Computed values

With r2SCAN+rVV10, we obtain for (1,3-cyclohexadiene)(p-cymene)ruthenium adsorbed on a full inhibitor layer of bis(dimethylamino)dimethylsilane (bound by SiMe2(NMe2)2 → SiC6H17N2* + ½ H2; 1.9 per nm²), less one molecule per cell, on clean Ru(0001) surface (1.57 nm² cell) (remark: it binds more strongly between the inhibitors) a shortest distance from the molecule's H to the surface's Ru of 2.79 Å, a height of the precursor's Ru above the undisturbed layer's top heavy atom of 0.3 Å and a net Bader charge of the adsorbed molecule of -0.09 e.